Calculated properties

r2SCAN+rVV10 gives MoSnAu2S6 (space group P1) a ΔHf of -0.43 eV atom⁻¹.

HSE06 hybrid DFT predicts that BiOsO4 (space group P-1) has a ΔHf of -0.94 eV atom⁻¹.

DFT (PBEsol) predicts that Ti2Co3RhIn2 (space group Pn-3m) has a volume per atom of 14.0 Å³ per atom.

r2SCAN meta-GGA gives Sn5Pd4Fe2Ti2Zr3 (space group P42/nmc) a volume per atom of 19.5 Å³ per atom.